Computed values

At the DFT-LDA level, C2Fe [Cmmm] (in the FeB2 lattice) shows a N(E) within ~0.4 eV of EF of 0.751 states/eV per atom, a spin polarization near EF of -21.33 % and a largest on-site spin moment of 0.297 Bohr magnetons.